dehydrated amorphous SiO₂ surface exposing strained silicon atoms and bearing 1.4 free OH groups per square nanometer, Cl atom (bonded to Si of the surface) of reacted Si2Cl6 (split into Cl5Si2 (on O) and Cl (on Si)), coverage 0.69 per nm² / PBEsol ΔSCF on r2SCAN+rVV10 geometries (remark: its lab check passed, but had no case like this; one small patch, and a learned potential made the glass; the surface is metastable, as it has a lower form; other products may be lower) / chlorine 2p3/2 ionisation energy referred to the adsorbate-free surface's vacuum level after calibration against a single measured line 205.87 eV